DFT results

DFT-r2SCAN gives an In atom (bonded to 5 O; 3.98 Å from the defect) at an O vacancy holding one H (charge -1; as H on metal; the missing O was bonded to 2 Ga and 1 Zn; nearest metals Zn at 1.5 Å, Ga at 1.7 Å, Ga at 2.1 Å, In at 3.3 Å and In at 3.8 Å) in amorphous InGaZnO$_{4}$ with a low mass density of 5.24 g cm⁻³ (remark: such values missed their lab check, which had only other elements; a learned potential made the glass; metals trap two of the electrons, and in HSE06 such forms are almost never as stable as charge +1) a quadrupole coupling C_Q of ¹¹⁵In of -251 MHz and a field-gradient asymmetry η of 0.65. HSE06 on r2SCAN geometries predicts that an In atom (bonded to 6 O; 3.17 Å from the defect) at interstitial H (charge -1; as a hydroxyl; nearest metals In at 2.6 Å, Zn at 2.6 Å, In at 2.7 Å, In at 2.8 Å and Zn at 2.9 Å) in amorphous In-Ga-Zn-O (In:Ga:Zn = 10:1:1) (remark: such values missed their lab check, which had only other elements; a learned potential made the glass; it may ionize in a larger cell; metals trap two of the electrons, and in HSE06 such forms are almost never as stable as charge +1) has a quadrupole coupling C_Q of ¹¹⁵In of -243 MHz.